{"formula": "Y₃Co₆Al₂", "sg": "Im3̄m", "xc": "r²SCAN", "calculated energy gap [eV]": 0.0}
{"formula": "La₂NiIr₂", "sg": "Immm", "xc": "r²SCAN", "unscreened intraband plasma energy [eV]": 3.12, "lowest unscreened intraband plasma energy over electric-field directions [eV]": 2.45, "lowest-energy plasmon [eV]": 10.55, "solar absorptance at zero transmittance [%]": 43, "light transmittance τv of a 10 nm layer [%]": 20, "width of the hyperbolic region [eV]": 0.00}
{"formula": "K₂PbSeS", "sg": "P2₁/m", "xc": "r²SCAN+rVV10 shifted to the HSE06 gap", "index of refraction at 12° to the a-axis for a wavelength of 589 nm": 2.38, "n at 589 nm along the indicatrix axis 25° from the crystallographic c axis": 2.90, "refractive index at 589 nm for light polarized along b": 2.94}
{"formula": "Ba₂Pt₇Al₁₂", "sg": "P6̄", "xc": "r²SCAN", "ε2 at 0.5 eV excluding the intraband (Drude) term": 73, "ε2 at 0.75 eV excluding the intraband (Drude) term": 40, "ε2 at 1 eV excluding the intraband (Drude) term": 41, "ε2 at 1.25 eV excluding the intraband (Drude) term": 29, "ε2 at 1.5 eV excluding the intraband (Drude) term": 23, "ε2 at 2 eV excluding the intraband (Drude) term": 16}
{"formula": "Ca₂Ag₃Cl₈", "sg": "C2/m", "xc": "r²SCAN+rVV10 shifted to the HSE06 gap", "refractive index n (λ → ∞)": 2.97, "electronic contribution to the dielectric constant": 8.83, "index of refraction at 589 nm": 1.55, "zero-frequency electronic birefringence Δn(0)": 2.266, "589 nm birefringence": 0.642, "direct absorption onset at α = 1 μm⁻¹ [eV]": 0.65}
{"formula": "Cs₂NdHoO₄", "sg": "P3̄m1", "xc": "HSE", "remark": "4f levels left out", "calculated Eg (direct) [eV]": 4.34}
{"formula": "Ca4Ag3", "sg": "R-3m", "xc": "r²SCAN", "Ag 4d electron count per atom (filled states)": 9.9, "Ag 4d-band center vs. EF (occupied states) [eV]": -5.14}
{"formula": "ordered Rb₁.₅K₀.₅AuSb", "sg": "Pm", "xc": "r²SCAN + SOC", "spin-orbit-induced spin splitting in the valence band [meV]": 7, "valence-band spin-splitting constant [eV Å]": 0.05, "spin splitting of the conduction band [meV]": 0.00, "spin-splitting parameter α of the conduction band [eV Å]": 0.20}
{"formula": "Sr₃Al₂SnSi", "sg": "Imm2", "xc": "r²SCAN", "⟨V_Bader⟩(Sr) [Å³]": 22.2, "⟨V_Bader⟩(Al) [Å³]": 23.0, "⟨V_Bader⟩(Sn) [Å³]": 50.8, "⟨V_Bader⟩(Si) [Å³]": 46.4}
{"formula": "La4P2Cl3", "sg": "P-3m1", "xc": "r²SCAN+rVV10", "mean net atomic charge of La from Bader analysis [e]": 1.60, "mean net atomic charge of P from Bader analysis [e]": -1.91, "mean net atomic charge of Cl from Bader analysis [e]": -0.86}
{"formula": "FrRbSb₃", "sg": "Fmmm", "xc": "r²SCAN + SOC", "spin-orbit-induced spin splitting in the valence band [meV]": 0.00, "valence-band spin-splitting constant [eV Å]": 0.00, "spin splitting of the conduction band [meV]": 0.00, "spin-splitting parameter α of the conduction band [eV Å]": 0.00}
{"formula": "Sr₂PO₃N", "sg": "Pnma", "xc": "r²SCAN", "P 3p electron count per atom (filled states)": 1.1, "P 3p-band center vs. VBM (occupied states) [eV]": -5.34, "O 2p electron count per atom (filled states)": 5.1, "O 2p-band center vs. VBM (occupied states) [eV]": -3.67, "N 2p electron count per atom (filled states)": 4.6, "N 2p-band center vs. VBM (occupied states) [eV]": -1.31}
{"formula": "Co₆Ge₂Si", "sg": "Amm2", "xc": "r²SCAN", "mean net atomic charge of Co from Bader analysis [e]": -0.03, "mean net atomic charge of Ge from Bader analysis [e]": -0.08, "mean net atomic charge of Si from Bader analysis [e]": 0.36}
{"formula": "Sc₃Ni", "sg": "Pnma", "xc": "r²SCAN", "unscreened intraband plasma energy [eV]": 1.97, "lowest unscreened intraband plasma energy over electric-field directions [eV]": 1.73, "lowest-energy plasmon [eV]": 13.19, "−ε1/ε2 at 633 nm": 0.03, "solar absorptance at zero transmittance [%]": 46, "light transmittance τv of a 10 nm layer [%]": 26}
{"formula": "KSb3O4Br2", "sg": "Amm2", "xc": "HSE", "calculated energy gap [eV]": 2.7}
{"formula": "Rb₄GeWSe₆", "sg": "P1", "xc": "r²SCAN+rVV10", "calculated Eg (direct) [eV]": 1.25, "calculated band gap including spin-orbit coupling [eV]": 1.11}